Computed values

With HSEsol, we obtain for D024 TiPt$_{3}$ an electronic DOS in a window of about ±0.4 eV centered on the Fermi energy of 0.244 states/eV per atom.

With HSE, we obtain for a N atom occupying a S lattice site ($\mathrm{N_{S}}$) (6-fold site) in Nb$_{3}$S$_{4}$ (#176) (1 in 16) an electronic DOS in a window of about ±0.4 eV centered on the Fermi energy of 0.317 states/eV per atom.